{"compound": "Li16Nb2N8O", "space_group": "R-3, No. 148", "system": "under biaxial strain of -1.5% in the (11-20) plane", "method": "DFT-PBE", "ε_⊥ (normal to the (11-20) plane) [%]": 0.935}
{"compound": "Hg2Zn6S7Se", "space_group": "P3m1", "system": "+1% biaxial strain in the (11-20) plane", "method": "DFT-PBE", "ε_⊥ (normal to the (11-20) plane) [%]": -0.854}
{"compound": "calcite-type scandium borate", "system": "under biaxial strain of -1% in the (11-20) plane", "method": "DFT-PBE", "ε_⊥ (normal to the (11-20) plane) [%]": 0.708}
{"compound": "trigonal Te", "space_group": "P3121", "system": "+1.5% biaxial strain in the (11-20) plane", "method": "PBE+D3(BJ)", "ε_⊥ (normal to the (11-20) plane) [%]": -1.159}
{"compound": "Mg2Cd3Zn3O8", "space_group": "P3m1, No. 156", "system": "under biaxial strain of -1.2% in the (11-20) plane", "method": "DFT-PBEsol", "ε_⊥ (normal to the (11-20) plane) [%]": 1.545}
{"compound": "BaMoS3", "space_group": "P6_3/mmc, No. 194", "system": "under biaxial strain of +1.6% in the (11-20) plane", "method": "DFT-PBEsol", "ε_⊥ (normal to the (11-20) plane) [%]": -1.027}
{"compound": "HfZr3C3N", "space_group": "R3m, No. 160", "system": "under biaxial strain of -0.8% in the (11-20) plane", "method": "DFT-PBEsol", "ε_⊥ (normal to the (11-20) plane) [%]": 0.417}
{"compound": "HfW2Mo3N6", "space_group": "P-3m1", "system": "+1.5% biaxial strain in the (11-20) plane", "method": "DFT-PBEsol", "ε_⊥ (normal to the (11-20) plane) [%]": -1.039}